DFT results

formula; case; method; remark; log10 uptake-rate ratio, Cu(111) over Ta₂O₅, at 150 °C (lower bound); log10 uptake-rate ratio, Cu(111) over Ta₂O₅, at 250 °C (lower bound); log10 uptake-rate ratio, Cu(111) over Ta₂O₅, at 350 °C (lower bound); orders of magnitude by which uptake on Cu(111) is faster than on Ta₂O₅ at 150 °C, upper limit; orders of magnitude by which uptake on Cu(111) is faster than on Ta₂O₅ at 250 °C, upper limit; orders of magnitude by which uptake on Cu(111) is faster than on Ta₂O₅ at 350 °C, upper limit
bare Cu(111) versus amorphous Ta2O5 with 4.7 OH per nm²; initial uptake of dichlorobis(cyclopentadienyl)hafnium with no inhibitor, precursor at 10 Pa; transition-state theory on optB88-vdW//r2SCAN+rVV10 (no better than guessing on published processes); "r2SCAN+rVV10 missed its lab check on sticking probabilities; first steps on ideal surfaces, not a film's selectivity; one patch of a glass that a learned potential made; the limits are for a further step that takes 1 s or no time; the slab has a lower form; this approach missed its lab check on selectivity; uptake on Cu(111) may be too high"; -9.2; -10.7; -9.7; -2.0; -2.6; -2.8